Simulation summary

Calculations on an O atom (bonded to 1 In, 1 Ga and 1 Zn at 1.85 to 2.14 Å) in a-InGaZnO4 at a low density of 5.24 g/cm³ (defect-free, quenched sample 1) with LAK on r2SCAN geometries (remark: such values missed their lab check; a learned potential made the glass) yield a ¹⁷O quadrupole coupling constant (C_Q) of 3.47 MHz.